Simulation summary

Ba$_{2}$RaSb$_{2}$ (space group P$\bar{3}$m1) by r²SCAN+rVV10 (remark: the crystal is unstable) → energy cost of separating out antimony as the elemental solid 2.12 eV per Sb atom
ZnBa$_{2}$Sb$_{2}$ (space group Ibam) by r²SCAN+rVV10 → energy cost of separating out antimony as the elemental solid 1.27 eV per Sb atom